First-principles data

hexagonal InGaO3 (P63/mmc) by r²SCAN+rVV10 → hole mass (harmonic mean over directions) 1.588 m_e
ordered Sc₀.₇₅Ga₀.₂₅N (R3̄m) by PBEsol → hole mass (harmonic mean over directions) 0.670 m_e
K2ClBr (P4/mmm) by SCAN → hole mass (harmonic mean over directions) 1.441 m_e
CdZnSi2S6 (R3), +3.38% shear strain between [11-20] and [1-100] by GLLB-SC → hole mass (harmonic mean over directions) 0.587 m_e
P2Se5 (Fdd2), +2.4% biaxial strain in the (100) plane, other dimensions held by PBE+rVV10L → hole mass (harmonic mean over directions) 0.700 m_e
Mg₂GeTiO₆ (Cc) by PBE → hole mass (harmonic mean over directions) 3.886 m_e
ordered Zr₁.₅Hf₁.₅N₄ (Imm2) by PBE (remark: doubtful) → hole mass (harmonic mean over directions) 0.650 m_e
ScPb2TaO6 (Pmm2), +1% uniaxial strain along [001] by PBE (remark: doubtful) → hole mass (harmonic mean over directions) 0.616 m_e
ordered Al₀.₂₅In₀.₇₅N (Cm), -0.75% biaxial strain in the (010) plane by r²SCAN → hole mass (harmonic mean over directions) 0.329 m_e, energy relative to the unstrained cell 1.499 meV/atom, mean in-plane stress, positive in tension -2.063 GPa
ordered Mg₀.₃₇₅Cd₀.₆₂₅O (Pm) by mBJ → hole mass (harmonic mean over directions) 1.316 m_e
Sn₄ZrS₈Se₂ (P3m1), +1.5% biaxial strain in the (0001) plane, other dimensions held by PBE+D3(BJ) (remark: doubtful) → hole mass (harmonic mean over directions) 0.721 m_e
Nb₂Sr₃O₈ (R3̄m) by PBEsol (remark: doubtful) → hole mass (harmonic mean over directions) 2.298 m_e
BaLi₄N₂ (I4₁/amd), +1% biaxial strain in the (110) plane, other dimensions held by PBEsol (remark: doubtful) → hole mass (harmonic mean over directions) 2.064 m_e
ZrSi₅N₈ (I4̄) by rev-vdW-DF2 (remark: doubtful) → hole mass (harmonic mean over directions) 1.621 m_e
2H-GaAs by rev-vdW-DF2 (remark: doubtful: the gap is so narrow that the bands may be inverted) → hole mass (harmonic mean over directions) 0.050 m_e; vs experiment: GaAs (F-43m): hole mass = 0.47 m_e (averaged mass)
rock salt LiBr, at 1.5 GPa by PBE (remark: doubtful) → hole mass (harmonic mean over directions) 1.035 m_e